First-principles data

## (101) surface of α-cristobalite SiO$_{2}$ with a single-silanol density of 4.9 nm⁻², etch step (*CH2)SiF2(CH3) + HF(g) + NH3(g) → *CH3 + NH3(g) + SiF3(CH3)(g) (HF breaking the last Si-C back bond, with NH3 as the proton's relay), A$_{cell}$ = 1.63 nm²
HSE06-D3(BJ)//r2SCAN+rVV10 with a ωB97M-V cluster correction results
remark: r2SCAN+rVV10 missed its lab check on barriers; a higher saddle may lie on the way; a proton is already shared or passed in the adsorbed state; the saddle covers only a later part of the step
activation barrier (from the adsorbed state): 1.77 eV